Q: What does r2SCAN give for tetragonal Nb2MoTc2 (P4mm, No. 99)?
A: The mass density is 9.95 g cm⁻³, the energy above the convex hull of competing phases is 31 meV atom⁻¹, the atomisation energy per atom is 6.51 eV per atom and the total DOS at the Fermi energy is 0.31 per eV per atom.

Experimentally, CdAl2S4 (I-4) has a density of 3.06 g/cm³ (thiogallate).
Q: What does r2SCAN give for defect chalcopyrite CdAl2S4 (I-4)?
A: The mass density is 3.07 g cm⁻³, the energy above the convex hull of competing phases is -41 meV atom⁻¹ and the atomisation energy per atom is 4.03 eV per atom.

Q: What does r2SCAN give for Na2MgZnP2 (Pna21)?
A: The mass density is 2.90 g cm⁻³, the energy above the convex hull of competing phases is 59 meV atom⁻¹ and the atomisation energy per atom is 2.62 eV per atom.

Task: estimate the r2SCAN result for trigonal Li2Ni6IrH9 (P-31m, No. 162).
Answer: mass density 7.89 g cm⁻³, energy above the convex hull of competing phases 94 meV atom⁻¹, atomisation energy per atom 3.40 eV per atom and total DOS at the Fermi energy 0.25 per eV per atom

Task: estimate the r²SCAN+U result for LiNiCrF6 (P42nm).
Answer: mass density 4.00 g cm⁻³ and energy above the convex hull of competing phases -15 meV atom⁻¹

Q: What does r²SCAN+U give for rhombohedral Na3SrFe2(PO4)3 (R-3c, No. 167)?
A: The mass density is 3.53 g cm⁻³.

Q: What does r2SCAN give for BiN (R3m)?
A: The mass density is 10.21 g cm⁻³ and the atomisation energy per atom is 2.81 eV per atom.

Q: What does r²SCAN+rVV10 give for rhombohedral TlIn3Te5 (R32, No. 155)?
A: The mass density is 6.13 g cm⁻³, the energy above the convex hull of competing phases is 1 meV atom⁻¹ and the atomisation energy per atom is 2.98 eV per atom.

Q: What does r²SCAN+rVV10 give for trigonal Mg5Pd5Sb (P3m1, No. 156)?
A: The mass density is 6.92 g cm⁻³, the energy above the convex hull of competing phases is 8 meV atom⁻¹, the atomisation energy per atom is 3.78 eV per atom and the total DOS at the Fermi energy is 0.29 per eV per atom.

Task: estimate the r2SCAN result for rhombohedral Mg10Cr3S13 (R3, No. 146).
Answer: mass density 3.02 g cm⁻³, energy above the convex hull of competing phases 26 meV atom⁻¹ and atomisation energy per atom 4.00 eV per atom

Q: What does r2SCAN give for tetragonal ZrNbN (P4/mmm, No. 123)?
A: The mass density is 7.74 g cm⁻³, the energy above the convex hull of competing phases is 20 meV atom⁻¹, the atomisation energy per atom is 6.92 eV per atom and the total DOS at the Fermi energy is 0.52 per eV per atom.

In experiments on CuTe (Pmmn), the density is 7.1 g/cm³ (vulcanite, calculated from unit cell, X-ray).
Task: estimate the optB86b-vdW result for vulcanite CuTe.
Answer: mass density 7.03 g cm⁻³, energy above the convex hull of competing phases -5 meV atom⁻¹ and total DOS at the Fermi energy 0.38 per eV per atom

Q: What does r2SCAN give for ScTi2B6 (R-3m)?
A: The mass density is 4.22 g cm⁻³, the energy above the convex hull of competing phases is 13 meV atom⁻¹, the atomisation energy per atom is 6.63 eV per atom and the total DOS at the Fermi energy is 0.21 per eV per atom.

Q: What does r2SCAN give for orthorhombic GaTaO4 (Cmmm, No. 65)?
A: The mass density is 8.01 g cm⁻³, the energy above the convex hull of competing phases is 30 meV atom⁻¹ and the atomisation energy per atom is 6.35 eV per atom.

Task: estimate the r²SCAN+U result for rhombohedral FeRhO3 (R3c, No. 161).
Answer: mass density 6.61 g cm⁻³ and energy above the convex hull of competing phases 3 meV atom⁻¹

In the lab, Be2GeO4 (R-3) shows a density of 3.868 g/cm³.
Task: estimate the r2SCAN result for monoclinic Be2GeO4 (Pc, No. 7).
Answer: mass density 3.95 g cm⁻³, energy above the convex hull of competing phases 60 meV atom⁻¹ and atomisation energy per atom 5.70 eV per atom

Task: estimate the r²SCAN+rVV10 result for monoclinic KAsSeS (Cc, No. 9).
Answer: mass density 3.21 g cm⁻³ and atomisation energy per atom 3.18 eV per atom

Q: What does r2SCAN give for hexagonal KReN2 (P6_3/mmc, No. 194)?
A: The mass density is 8.80 g cm⁻³, the energy above the convex hull of competing phases is 77 meV atom⁻¹ and the atomisation energy per atom is 4.80 eV per atom.

Q: What does r2SCAN give for rhombohedral Zr6Al3BC7 (R3m, No. 160)?
A: The mass density is 5.51 g cm⁻³, the energy above the convex hull of competing phases is 142 meV atom⁻¹, the atomisation energy per atom is 6.82 eV per atom and the total DOS at the Fermi energy is 0.13 per eV per atom.

Q: What does r2SCAN give for V2BN (Cmcm)?
A: The mass density is 5.98 g cm⁻³, the energy above the convex hull of competing phases is 41 meV atom⁻¹, the atomisation energy per atom is 6.18 eV per atom and the total DOS at the Fermi energy is 0.43 per eV per atom.

Q: What does r2SCAN give for monoclinic Ca2Hf2TiSn3O14 (Cc, No. 9)?
A: The mass density is 6.54 g cm⁻³, the energy above the convex hull of competing phases is 18 meV atom⁻¹ and the atomisation energy per atom is 6.11 eV per atom.

Q: What does r2SCAN give for trigonal Co4Al2O9 (P-3c1, No. 165)?
A: The mass density is 5.66 g cm⁻³, the energy above the convex hull of competing phases is 33 meV atom⁻¹ and the atomisation energy per atom is 5.40 eV per atom.

Q: What does r2SCAN give for LiAlS2 (I-42d)?
A: The mass density is 2.06 g cm⁻³, the energy above the convex hull of competing phases is -87 meV atom⁻¹ and the atomisation energy per atom is 4.24 eV per atom.

Q: What does r2SCAN give for hexagonal La2RhSi3 (P6/mmm, No. 191)?
A: The mass density is 5.93 g cm⁻³, the energy above the convex hull of competing phases is -60 meV atom⁻¹, the atomisation energy per atom is 5.54 eV per atom and the total DOS at the Fermi energy is 0.35 per eV per atom.

Q: What does r2SCAN give for inverse Heusler Fe2CoAl?
A: The mass density is 7.06 g cm⁻³, the energy above the convex hull of competing phases is 70 meV atom⁻¹, the atomisation energy per atom is 4.63 eV per atom and the total DOS at the Fermi energy is 0.80 per eV per atom.

Task: estimate the r2SCAN result for orthorhombic LiRu7N (Imm2, No. 44).
Answer: mass density 10.72 g cm⁻³, energy above the convex hull of competing phases 44 meV atom⁻¹, atomisation energy per atom 5.67 eV per atom and total DOS at the Fermi energy 0.72 per eV per atom

Q: What does r2SCAN give for orthorhombic YTa2NbO6 (Ama2, No. 40)?
A: The mass density is 8.35 g cm⁻³, the energy above the convex hull of competing phases is 38 meV atom⁻¹ and the atomisation energy per atom is 7.33 eV per atom.

Q: What does r²SCAN+D4 give for rhombohedral SbSiTe3 (R-3, No. 148)?
A: The mass density is 5.40 g cm⁻³ and the energy above the convex hull of competing phases is -24 meV atom⁻¹.

Task: estimate the r2SCAN result for PbNd3MgSb3O14 (R-3m).
Answer: mass density 7.06 g cm⁻³ and energy above the convex hull of competing phases -5 meV atom⁻¹

Task: estimate the r²SCAN+U result for Na6Cu3Ti2GeO12 (P-1).
Answer: mass density 4.49 g cm⁻³ and energy above the convex hull of competing phases 41 meV atom⁻¹

Q: What does r²SCAN+rVV10 give for orthorhombic AlGe8Sb (Pmn2_1, No. 31)?
A: The mass density is 5.08 g cm⁻³, the energy above the convex hull of competing phases is 29 meV atom⁻¹ and the atomisation energy per atom is 3.92 eV per atom.

Task: estimate the r2SCAN result for tetragonal Sr3CaAl2Ir2SbAsO6 (P4mm, No. 99).
Answer: mass density 7.06 g cm⁻³ and energy above the convex hull of competing phases 81 meV atom⁻¹